Within DFT-PBE, Li4MnCo3O8 [#166] (-1% biaxial strain in the (0001) plane) is found to have a strain component in the direction normal to (0001) of 0.592 %.

Within DFT-PBEsol, GaBP2 [#156] (-0.8% biaxial strain in the (0001) plane) is found to have a strain component in the direction normal to (0001) of 0.212 %.

ordered HfW0.5Mo1.5N3 [#156] (-0.75% biaxial strain in the (0001) plane) was studied in DFT-r2SCAN, where its strain component in the direction normal to (0001) equals 0.441 %.

RhCo [#156] (+2.4% biaxial strain in the (0001) plane) was studied in DFT-PBEsol, where its strain component in the direction normal to (0001) equals -1.529 %.